First-principles data

With Meep, on r²SCAN+rVV10, we obtain for AgAsSe (Pnma) an extinction ratio of the wire-grid polariser at a wavelength of 248 nm of 22.6 dB and a transmittance of the wire-grid polariser at a wavelength of 248 nm of 44 %.
Calculations on BaCaPb (Pnma) with Meep, on r²SCAN+rVV10 with the gap of HSE06 yield an extinction ratio of the wire-grid polariser at a wavelength of 248 nm of 15.2 dB and a transmittance of the wire-grid polariser at a wavelength of 248 nm of 40 %.
Calculations on Sr2PtGa (R3m) with Meep, on r²SCAN yield an extinction ratio of the wire-grid polariser at a wavelength of 248 nm of 10.4 dB and a transmittance of the wire-grid polariser at a wavelength of 248 nm of 37 %.
Calculations on AlNi3O6 (P-3m1) with Meep, on r²SCAN yield an extinction ratio of the wire-grid polariser at a wavelength of 248 nm of 19.3 dB and a transmittance of the wire-grid polariser at a wavelength of 248 nm of 45 %.
Calculations on AcIn5 (P6/mmm) with Meep, on r²SCAN yield an extinction ratio of the wire-grid polariser at a wavelength of 248 nm of 17.8 dB and a transmittance of the wire-grid polariser at a wavelength of 248 nm of 50 %.
Calculations on CdI2-type titanium(IV) telluride with Meep, on r²SCAN yield an extinction ratio of the wire-grid polariser at a wavelength of 248 nm of 19.4 dB and a transmittance of the wire-grid polariser at a wavelength of 248 nm of 42 %.
With Meep, on r²SCAN, we obtain for orthorhombic NiSiTi (Pnma) an extinction ratio of the wire-grid polariser at a wavelength of 248 nm of 34.3 dB and a transmittance of the wire-grid polariser at a wavelength of 248 nm of 44 %.
Calculations on Ni5Os2 (C2/c) with Meep, on r²SCAN yield an extinction ratio of the wire-grid polariser at a wavelength of 248 nm of 22.0 dB and a transmittance of the wire-grid polariser at a wavelength of 248 nm of 51 %.
With Meep, on r²SCAN, we obtain for CuIrMg2O6 (P21/c) an extinction ratio of the wire-grid polariser at a wavelength of 248 nm of 10.3 dB and a transmittance of the wire-grid polariser at a wavelength of 248 nm of 63 %.
With Meep, on r²SCAN, we obtain for Sr2Ru3O8 (C2/m) (gap: own, wavelength: 248, period: 100, width: 30, height: 150) an extinction ratio of the wire-grid polariser at a wavelength of 248 nm of 13.2 dB and a transmittance of the wire-grid polariser at a wavelength of 248 nm of 63 %.
Calculations on Ba8HRh2 (C2/m) with Meep, on r²SCAN+rVV10 yield an extinction ratio of the wire-grid polariser at a wavelength of 248 nm of 3.6 dB and a transmittance of the wire-grid polariser at a wavelength of 248 nm of 25 %.
With Meep, on r²SCAN with the gap of HSE06, we obtain for Ba2CuIrO6 (I4/m) an extinction ratio of the wire-grid polariser at a wavelength of 248 nm of 4.7 dB and a transmittance of the wire-grid polariser at a wavelength of 248 nm of 71 %.
With Meep, on r²SCAN, we obtain for O12SnV6 (R-3) an extinction ratio of the wire-grid polariser at a wavelength of 248 nm of 23.7 dB and a transmittance of the wire-grid polariser at a wavelength of 248 nm of 47 %.
Calculations on Cu3Ho4Pt (Im-3m) with Meep, on r²SCAN yield an extinction ratio of the wire-grid polariser at a wavelength of 248 nm of 33.4 dB and a transmittance of the wire-grid polariser at a wavelength of 248 nm of 44 %.
Calculations on 1T-silicon ditelluride with Meep, on r²SCAN yield an extinction ratio of the wire-grid polariser at a wavelength of 248 nm of 30.4 dB and a transmittance of the wire-grid polariser at a wavelength of 248 nm of 52 %.
Calculations on GeTe (germanium(II) telluride) (Pnma) (gap: HSE06, wavelength: 248, period: 100, width: 30, height: 150) with Meep, on r²SCAN with the gap of HSE06 yield an extinction ratio of the wire-grid polariser at a wavelength of 248 nm of 28.9 dB and a transmittance of the wire-grid polariser at a wavelength of 248 nm of 53 %.